Q: What does r²SCAN give for the (001) surface plane of tetragonal La2CuAl7 [P4mm] (terminated by La over Al, 2 Al and Cu)?
A: The work function φ is 2.48 eV.

Task: estimate the r²SCAN result for the (10-10) surface plane of hexagonal Ce3AlVS7 [P6_3] (terminated by S over S and Ce).
Answer: local moment on the cerium atoms nearest the surface 1.01 μB and local moment on the vanadium atoms nearest the surface 2.15 μB

Task: estimate the r²SCAN result for the (0001) surface plane of hexagonal Ti3IrPtIn3 [P-6] (terminated by 3 Ti over IrPtIn3).
Answer: work function φ 2.99 eV

Task: estimate the r2SCAN with HSE06 band edges result for a S_Cd center in orthorhombic Cd2ZnS3 [Imm2].
Answer: no-phonon line energy for electron trapping by the defect in charge state +1 1.79 eV, lattice relaxation energy for electron capture by the +1 charge state 0.44 eV, mean energy of the phonons coupled to electron capture by a center of charge +1 22 meV, lower bound on the HR factor for electron capture at charge +1 19.7, classical CC-diagram barrier to nonradiative electron trapping by a defect of charge +1 1.02 eV and PL band maximum ħω_max for radiative capture of a CBM electron in charge state +1 1.34 eV

Q: What does r²SCAN give for the (102) surface plane of tetragonal FePt2Zn [P4/mmm] (terminated by FePt2Zn over FePt2Zn)?
A: The shift of the outer Pt atoms toward the vacuum, relative to the slab midplane is -0.08 Å, the shift of the outer Zn atoms toward the vacuum, relative to the slab midplane is 0.11 Å and the shift of the outer Fe atoms toward the vacuum, relative to the slab midplane is 0.00 Å.

Q: What does HSE06 give for the (001) surface plane of monoclinic Ca4Nb2O9 [P2_1/c] (terminated by half a plane of Ca over O, from the bulk band edges)?
A: The VBM depth below vacuum is 5.03 eV.

Task: estimate the r²SCAN result for the (103) surface plane of tetragonal Ba2Mn3Sb2O2 [I4/mmm] (terminated by half a plane of MnO over BaMn).
Answer: local moment on the manganese atoms nearest the surface 3.98 μB

Task: estimate the HSE06 result for the Cl_C-V_C complex in 4H-SiC (remark: Cl_C–v_C(+5) may not be converged; Cl_C–v_C(+4) may not be converged).
Answer: transition level ε(4+/5+) measured from the VBM 0.02 eV and transition level ε(4+/5+) measured down from the CBM 3.12 eV

Q: What does r2SCAN+rVV10 give for a neutral Ag vacancy in AgInTe2 [I-42d] (Ag-rich)?
A: The formation energy of the unrelaxed defect is 0.77 eV.

Q: What does r2SCAN with HSE06 band edges give for a C_As center in tetragonal BaZnAsF [P4/nmm] (remark: further charges may be stable)?
A: The number of singly occupied orbitals in the 0 charge state is 1 and the number of singly occupied orbitals in the -1 charge state is 0.00.

Task: estimate the r2SCAN with HSE06 band edges result for an O_i center in rhombohedral BaTiO3 [R3m] (remark: further charges may be stable).
Answer: free-to-bound emission linewidth at 300 K (electron capture in charge state +1) 0.67 eV

Q: What does r²SCAN give for the (101) surface plane of tetragonal Th2Ge [I4/mcm] (terminated by Th over Ge)?
A: The mean in-plane tensile surface stress is 1.8 N/m.

Q: What does r2SCAN+rVV10 with HSE06 band edges give for an O_i center in orthorhombic BiO(IO3) [Pca2_1]?
A: The ZPL for capture of a valence-band hole (initial charge state -1) is 1.84 eV and the relaxation energy for hole capture in charge state -1 is 1.52 eV.

Task: estimate the r²SCAN result for the (100) surface plane of tetragonal Y2Ni3RhGa4 [P-4m2] (terminated by YNi2Ga2 over YNiRhGa2 and, on the other side, terminated by YNiRhGa2 over YNi2Ga2).
Answer: average surface formation energy 1.59 J/m2 and mean tensile surface stress averaged over in-plane directions 1.0 N/m

Q: What does r2SCAN with HSE06 band edges give for a Cu_i center in orthorhombic Cu3PSe2S2 [Pmn2_1]?
A: The transition level ε(0/+) measured from the VBM is 0.86 eV, the transition level ε(0/+) measured down from the CBM is 0.72 eV, the transition level ε(−/0) measured from the VBM is 1.06 eV and the transition level ε(−/0) measured down from the CBM is 0.51 eV.

Task: estimate the r²SCAN result for a neutral V_Si center in tetragonal Ag6SiO4(SeO4) [I4_1/amd] (Si-rich).
Answer: energy of formation 11.92 eV

Task: estimate the r2SCAN with HSE06 band edges result for a Pt_i center in B-Ta2O5 [C2/c] (remark: further charges may be stable).
Answer: no-phonon line energy for electron trapping by the defect in charge state +1 2.38 eV, lattice relaxation energy for electron capture by the +1 charge state 1.15 eV, mean energy of the phonons coupled to electron capture by a center of charge +1 50 meV, lower bound on the HR factor for electron capture at charge +1 23.2, classical CC-diagram barrier to nonradiative electron trapping by a defect of charge +1 0.33 eV and PL band maximum ħω_max for radiative capture of a CBM electron in charge state +1 1.23 eV

Q: What does r2SCAN with HSE06 band edges give for a Mg_i center in orthorhombic ordered Mg0.75Hg0.25S [Pmn2_1] (remark: further charges may be stable)?
A: The emission FWHM at 300 K for hole capture in charge state 0 is 0.57 eV.

Q: What does r²SCAN give for the (010) surface plane of triclinic Ag2Pd(SO4)2 [P-1] (terminated by O over AgSO)?
A: The shift of the outer O atoms toward the vacuum, relative to the slab midplane is 0.08 Å.

Q: What does r²SCAN give for the (010) surface plane of 2-MnP4 (terminated by P over P and Mn)?
A: The shift of the outer P atoms toward the vacuum, relative to the slab midplane is -0.05 Å.

Q: What does r2SCAN with HSE06 band edges give for a Be_i center in tetragonal ordered BeSe0.5S0.5 [I-42d] (remark: further charges may be stable)?
A: The emission FWHM at 300 K for hole capture in charge state 0 is 0.57 eV.

Q: What does r²SCAN give for a neutral V_Ga center in tetragonal AgMg2GaS4 [I-42m] (Ga-rich)?
A: The energy of formation is 5.39 eV.

Task: estimate the r2SCAN+rVV10 with HSE06 band edges result for a V_S center in 2H-MoS2 [P6_3/mmc] (in the growth that favours it most).
Answer: formation energy in the 0 charge state with the Fermi level at the valence band maximum 1.57 eV, formation energy in the -1 charge state with the Fermi level at the valence band maximum 2.53 eV and formation energy in the -2 charge state with the Fermi level at the valence band maximum 4.18 eV

Task: estimate the r2SCAN+rVV10 result for Na2SnBr6 [P-31m].
Answer: exfoliation energy normalised by in-plane area 8.6 meV Å⁻², exfoliation energy E_exf 42 meV/atom and exfoliation energy from a more stable stacking 10.2 meV Å⁻²

Task: estimate the PBE0 result for the Lu_Hf-F_i complex in monoclinic HfO2 (remark: Lu_Hf–F_i(0) can rearrange into a lower defect; the host may rearrange around Lu_Hf–F_i(0); the host may rearrange around Lu_Hf–F_i(-1); Lu_Hf–F_i can rearrange into a lower defect).
Answer: transition level ε(−/0) measured from the VBM 1.22 eV

Q: What does HSE06 give for Be on Ga's site next to a vacancy of Ga in zinc-blende GaSb [F-43m]?
A: The transition level ε(3−/2−) measured from the VBM is 0.38 eV and the transition level ε(3−/2−) measured down from the CBM is 0.37 eV.

Task: estimate the r²SCAN result for the (001) surface plane of monoclinic IrSiSe [P2_1/c] (terminated by Se over Si).
Answer: work function φ 4.70 eV

Q: What does r²SCAN give for a dilute solid solution of gallium in hexagonal Sc5Ge3 [P6_3/mcm] (remark: it replaces Ge; with a chemical potential of -2.45 eV for the replaced atom)?
A: The E_sol relative to the pure solute element is -1.67 eV.

Q: What does r2SCAN+rVV10 with HSE06 band edges give for an As_Ga center in cubic ordered GaSb0.75As0.25 [P-43m] (remark: further charges may be stable)?
A: The ZPL for capture of a valence-band hole (initial charge state 0) is 0.29 eV, the relaxation energy for hole capture in charge state 0 is 0.06 eV, the emission peak energy for radiative hole capture in charge state 0 is 0.22 eV and the emission FWHM at 300 K for hole capture in charge state 0 is 0.14 eV.

Q: What does r2SCAN+U+rVV10 give for CoTc2O8 [P-3m1]?
A: The magnetic polarization J is 0.21 T.

Q: What does r2SCAN with HSE06 band edges give for triclinic BiZn2VO6 [P-1] (remark: only lower bounds)?
A: The p-type pinning energy E_pin(p) − E_VBM is 1.26 eV and the n-type Fermi-level limit below the conduction band edge is 0.52 eV.

Q: What does r2SCAN+U give for the (110) surface plane of cubic K2MnF6 (terminated by 2 F over K2MnF2)?
A: The surface energy σ is 0.21 J/m2.